First-principles data

* Si(111) surface with each topmost Si atom bonded to one H atom, etch step (*Si)GeH2Cl → *SiH + GeHCl(g) (GeHCl leaving), A_cell = 1.15 nm²: r2SCAN+rVV10 zero-point correction to the reaction energy (to the separated products) -0.08 eV
* Si(001)-(2×1), bare except at the reaction site, reaction I* + H* → HI(g) (recombinative desorption) at neighbouring atoms of two dimers in one row (Ge-I and Ge-H), in-plane supercell area 2.36 nm²: r2SCAN+rVV10 (remark: a state with two lone dangling bonds may have a lower, spin-polarized form) zero-point vibrational energy (ZPVE) correction to the reaction energy for forming the separated products -0.09 eV